compound  theory  remark  log10 of the backward rate constant in site⁻¹ s⁻¹ at 300 °C and unit coverages
bond scission of adsorbed CH<sub>2</sub>ICH that gives CH<sub>2</sub>CH* and I* on molybdenum (110)  harmonic transition-state theory on rev-vdW-DF2  this method missed its lab check on barriers; no saddle, as the path falls straight to the products; a reactant or product has no intact minimum  -13.3